formula & space group & functional & result \\
\hline
Sr2MgRhZn6 & R-3m, #166 & r²SCAN & 4d-projected electron count per Rh site in the occupied bands 9.0; rhodium 4d band centre (filled states only, Fermi level at zero) -2.57 eV; 3d-projected electron count per Zn site in the occupied bands 10; zinc 3d band centre (filled states only, Fermi level at zero) -7.43 eV \\
Ba2Sr3Sn4 & P21/c, #14 & r²SCAN & volume per atom 39 Å^3/atom \\